PBE0-D3(BJ)//ωB97X-D3(BJ) predicts that the gas-phase ion-pair formation e⁻ + HfCp2(NH2) → HfCp2⁺ + NH2⁻ + e⁻ (remark: not checked against measurements) has a thermochemical threshold at 0 K of 9.20 eV.

CCSD(T)//ωB97X-D3(BJ) gives electron-attachment-induced NSi2H6 loss from gas-phase ZnCl(NSi2H6) giving ZnCl⁻ (remark: not checked against measurements) a thermochemical threshold at 0 K of 1.99 eV.

r2SCAN-D4//ωB97X-D3(BJ) predicts that the gas-phase dissociative electron attachment e⁻ + ZnEtBr → ZnEt + Br⁻ (remark: not checked against measurements) has a thermochemical threshold at 0 K of 0.75 eV.

PBE0-D3(BJ)//ωB97X-D3(BJ) gives gas-phase negative ion formation via e⁻ + TaClBr → TaBr⁻ + Cl (remark: not checked against measurements; includes a large, rough spin-orbit shift; a ground state's spin is unsure) a thermochemical threshold at 0 K of 3.94 eV.

ωB97M-V//ωB97X-D3(BJ) predicts that the gas-phase dissociative ionization e⁻ + ZnH(OiPr) → Zn(OiPr)⁺ + H + 2 e⁻ (remark: not checked against measurements) has a thermochemical threshold at 0 K of 11.53 eV.

B2GP-PLYP-D3(BJ)//ωB97X-D3(BJ) predicts that the gas-phase dissociative electron attachment e⁻ + SbBr2(NH2) → SbBr2⁻ + NH2 (remark: not checked against measurements; a ground state's spin is unsure) has a thermochemical threshold at 0 K of 0.80 eV.

B2GP-PLYP-D3(BJ)//ωB97X-D3(BJ) predicts that the gas-phase dissociative electron attachment e⁻ + Zr(NMe2)(OH) → Zr(OH) + NMe2⁻ (remark: not checked against measurements; a ground state's spin is unsure; spin-contaminated) has a thermochemical threshold at 0 K of 3.36 eV.

ωB97M-V//ωB97X-D3(BJ) predicts that the gas-phase ion-pair formation e⁻ + SnCl2(SMe2) → SnCl(SMe2)⁺ + Cl⁻ + e⁻ (remark: not checked against measurements) has a thermochemical threshold at 0 K of 6.65 eV.

r2SCAN-D4//ωB97X-D3(BJ) predicts that the gas-phase dissociative ionization e⁻ + ZnCl(dmp) → ZnCl + dmp⁺ (rearranged) + 2 e⁻ (dmp: 3-dimethylaminopropyl) (remark: not checked against measurements) has a thermochemical threshold at 0 K of 8.52 eV.

r2SCAN-D4//ωB97X-D3(BJ) gives dissociative electron attachment to gas-phase SiBrI yielding Br⁻ and SiI (remark: not checked against measurements) a thermochemical threshold at 0 K of 0.31 eV.

ωB97M-V//ωB97X-D3(BJ) gives the gas-phase dissociative ionization e⁻ + RuOF4 → RuF4 + O⁺ + 2 e⁻ (remark: not checked against measurements) a thermochemical threshold at 0 K of 17.00 eV.

ωB97M-V//ωB97X-D3(BJ) predicts that the gas-phase dissociative electron attachment e⁻ + Ta(NtBu)Cl → TaCl⁻ + NtBu (remark: not checked against measurements; includes a large, rough spin-orbit shift; spin-contaminated) has a thermochemical threshold at 0 K of 4.63 eV.

r2SCAN-D4//ωB97X-D3(BJ) gives the gas-phase DEA pathway from GeCl3(NH2) to the fragment anion NH2⁻ and its neutral counterpart GeCl3 (remark: not checked against measurements) a thermochemical threshold at 0 K of 2.75 eV.

B2GP-PLYP-D3(BJ)//ωB97X-D3(BJ) predicts that the gas-phase ion-pair formation e⁻ + ZnH(SH) → Zn(SH)⁺ + H⁻ + e⁻ (remark: not checked against measurements) has a thermochemical threshold at 0 K of 10.85 eV.

B2GP-PLYP-D3(BJ)//ωB97X-D3(BJ) gives the gas-phase dissociative ionization e⁻ + Se(NEtMe)(OH) → Se(OH) + NEtMe⁺ (rearranged) + 2 e⁻ (remark: not checked against measurements) a thermochemical threshold at 0 K of 7.41 eV.

B2GP-PLYP-D3(BJ)//ωB97X-D3(BJ) gives the gas-phase dissociative electron attachment e⁻ + InMe(NCO) → InMe⁻ + NCO (remark: not checked against measurements) a thermochemical threshold at 0 K of 2.59 eV.

PBE0-D3(BJ)//ωB97X-D3(BJ) predicts that the gas-phase dissociative ionization e⁻ + Ru(PhEt)(chd) → Ru(PhEt)⁺ + chd + 2 e⁻ (PhEt: ethylbenzene, chd: 1,3-cyclohexadiene) (remark: not checked against measurements) has a thermochemical threshold at 0 K of 9.65 eV.

CCSD(T)//ωB97X-D3(BJ) gives the gas-phase dissociative ionization e⁻ + BMe(PH3) → B(PH3)⁺ + CH3 + 2 e⁻ (remark: not checked against measurements; a ground state's spin is unsure) a thermochemical threshold at 0 K of 10.22 eV.

CCSD(T)//ωB97X-D3(BJ) predicts that the gas-phase dissociative electron attachment e⁻ + Se(NH2)2 → Se(NH2) + NH2⁻ (remark: not checked against measurements) has a thermochemical threshold at 0 K of 1.61 eV.

B2GP-PLYP-D3(BJ)//ωB97X-D3(BJ) predicts that the gas-phase dissociative ionization e⁻ + Ir(CO)(PMe3) → Ir(PMe3)⁺ + CO + 2 e⁻ (remark: not checked against measurements) has a thermochemical threshold at 0 K of 9.20 eV.

r2SCAN-D4//ωB97X-D3(BJ) predicts that ion-pair production in the gas phase (e + HfF2Cl → HfFCl⁺ + F⁻ + e) (remark: not checked against measurements) has a thermochemical threshold at 0 K of 11.11 eV.

r2SCAN-D4//ωB97X-D3(BJ) predicts that the gas-phase dissociative electron attachment e⁻ + TiCl3(OtBu) → TiCl3 + OtBu⁻ (remark: not checked against measurements) has a thermochemical threshold at 0 K of 2.65 eV.

PBE0-D3(BJ)//ωB97X-D3(BJ) predicts that the gas-phase ion-pair formation e⁻ + BCl2(OtBu) → BCl2⁻ + OtBu⁺ (rearranged) + e⁻ (remark: not checked against measurements) has a thermochemical threshold at 0 K of 10.34 eV.

PBE0-D3(BJ)//ωB97X-D3(BJ) predicts that the gas-phase dissociative electron attachment e⁻ + HfF4(NHMe2) → HfF4⁻ + HNMe2 (remark: not checked against measurements) has a thermochemical threshold at 0 K of 0.73 eV.

PBE0-D3(BJ)//ωB97X-D3(BJ) predicts that the gas-phase ion-pair formation e⁻ + Sn(OtBu)3 → Sn(OtBu)2⁻ + OtBu⁺ (rearranged) + e⁻ (remark: not checked against measurements) has a thermochemical threshold at 0 K of 6.58 eV.

ωB97M-V//ωB97X-D3(BJ) gives the gas-phase dissociative electron attachment e⁻ + AlF2 → AlF + F⁻ (remark: not checked against measurements) a thermochemical threshold at 0 K of 0.97 eV.

B2GP-PLYP-D3(BJ)//ωB97X-D3(BJ) gives the gas-phase dissociative ionization e⁻ + BuPO3H2 → CH2CH2P(O)(OH)2 + C2H5⁺ + 2 e⁻ (parent molecule: butylphosphonic acid) (remark: not checked against measurements) a thermochemical threshold at 0 K of 11.73 eV.

r2SCAN-D4//ωB97X-D3(BJ) predicts that the dissociative (e,2e) reaction of gas-phase SnS2 leading to neutral SnS and the S⁺ ion (remark: not checked against measurements) has a thermochemical threshold at 0 K of 12.89 eV.

r2SCAN-D4//ωB97X-D3(BJ) gives the gas-phase ion-pair formation e⁻ + TaCl4(dmae) → TaCl3(dmae)⁺ + Cl⁻ + e⁻ (dmae: 2-dimethylaminoethoxo) (remark: not checked against measurements) a thermochemical threshold at 0 K of 6.40 eV.

CCSD(T)//ωB97X-D3(BJ) gives the gas-phase DEA pathway from SiH3SiH to the fragment anion SiH3⁻ and its neutral counterpart SiH (remark: not checked against measurements) a thermochemical threshold at 0 K of 1.24 eV.

PBE0-D3(BJ)//ωB97X-D3(BJ) gives ion-pair production in the gas phase (e + ScHCl2 → ScCl2⁺ + H⁻ + e) (remark: not checked against measurements) a thermochemical threshold at 0 K of 9.37 eV.

r2SCAN-D4//ωB97X-D3(BJ) gives the gas-phase dissociative electron attachment e⁻ + SiH3(NHtBu) → SiH3 + NHtBu⁻ (remark: not checked against measurements) a thermochemical threshold at 0 K of 3.14 eV.